First-principles data

When SiO2 (silicon dioxide) [#179] is calculated with DFT (PBEsol), the unit-cell parameter a is 7.333 angstrom, the c-axis length is 7.048 angstrom, the crystallographic density Dx is 1.824 g/cm3, the average nearest-neighbor distance is 1.611 angstrom and the minimum distance from Si to any other atom is 1.611 angstrom. Experiment gives SiO2 (hexagonal quartz-like) a density of 2.65 g/cm³.

We ran DFT (PBEsol) on Mn2Fe3Co3 [#25] (+2.4% uniaxial strain along [100]) (remark: doubtful) and found that its unit-cell parameter a is 2.491 angstrom, its cell parameter along the b axis is 7.760 angstrom, its c-axis length is 4.199 angstrom, its crystallographic density Dx is 9.294 g/cm3, its average nearest-neighbor distance is 2.388 angstrom and its minimum first-shell distance around Fe is 2.374 angstrom.